Computed values

Calculations on Ga-substituted polar orthorhombic ZrO2 with Ga on 6.25% of cation sites and 1.56% of the O sites vacant to compensate it ((001) epitaxial film, biaxial strain of -2%, alloy modelled by one Zr30Ga2O63 SQS, spatially uniform switching where the spacer layers turn polar and the polar layers turn into spacers) with r²SCAN+rVV10 yield a V‡ per cation site of 32.85 Å3 and a theoretical E_gap (at the transition state) of 3.98 eV.